A neutral vacancy on the aluminum sublattice in AlGaYLa (#216) (32-atom cell) was studied in GGA-PBEsol, where its density of states within about 0.4 eV of the Fermi energy equals 0.608 states/eV per atom.
A phosphorus dopant on an oxygen site (site 1 of 4) in vesignieite BaH2Cu3V2O10 (#12) (1 in 20) was studied in GAM (remark: not the ground state; doubtful: it includes the strain energy of another functional's geometry), where its substitution energy E_sub equals 2.73 eV.
SnNbTaO6 (#8) was studied in SevenNet-l3i5 (machine-learned potential), where its volume equals 15.0 Å3/atom.
Within MS-B86bl, a (110) slab of Ag3KTe2 (#12) (13.0 Å film) is found to have an electron affinity of 3.08 eV.
Within BEEF-vdW, Mg2Rh2Si (P4/mbm) is found to have a density of states within about 0.4 eV of the Fermi energy of 0.398 states/eV per atom.
A cadmium dopant on an aluminum site (10-fold site) in AlLa (#63) (1 in 16) was studied in vdW-DF3-opt1, where its density of states within about 0.4 eV of the Fermi energy equals 0.737 states/eV per atom.
Bi7SbS12 (#6) was studied in TPSS, where its electron effective mass m* equals 0.39 m₀.
MnK2I2Cl4 (#139) was studied in PBEsol+DMFT, where its calculated bandgap energy equals 0.67 eV.
Within HSE06+D3, an atomically thin sheet of BaSeS (#63) (2 layers) is found to have a calculated bandgap energy of 2.08 eV.
Within v2-sregTM, a lead dopant on a silver site in Ag2Pd5 (#15) (12.5% Pb) is found to have a density of states within about 0.4 eV of the Fermi energy of 1.205 states/eV per atom.
Within r²SCAN, a tin dopant on an aluminum site in Al2Ca3As4 (#15) (1 in 8) is found to have an a-axis length of 13.01 Å, a lattice parameter b of 10.20 Å, a c of 6.686 Å, a mean dopant-site bond length (CN = 4) of 2.674 Å and a relative change in mean atomic volume of 1.854 %.
Within MACE-MPA-0 (machine-learned potential), a (110) slab of Pd5Hf3 (#123) (12.0 Å film) is found to have a γ_surf of 1.35 J m-2.
Within r2SCAN+rVV10, Sc2Fe2CSn2 (C2/m) is found to have a density of states within about 0.2 eV of the Fermi energy of 0.394 states/eV per atom, a DOS spin polarization near EF of -10.53 % and a maximum atom-resolved spin moment of 2.622 μB.
A neutral lead antisite on the tellurium site in PbTe2 (#205) (24-atom cell, Pb-rich) was studied in r2SCAN+rVV10+SOC, where its energy of formation equals 0.34 eV.
Within HSE, AuIrRh2Mg4 (#12) is found to have a calculated bandgap energy of 0.00 eV.
A (110) slab of Ni4Sc5Mg (#123) (4.5 Å film) was studied in r²SCAN, where its density of states within about 0.2 eV of the Fermi energy equals 0.839 states/eV per atom.